Computed values

Q: What does PET-OMAD-S+D3(BJ) (machine-learned potential) give for trigonal MoS₄Te₄W₃ in P3m1, no. 156 (-1% (0001) biaxial strain)?
A: The lowest zone-center optical phonon frequency (negative if imaginary) is 20.58 cm⁻¹.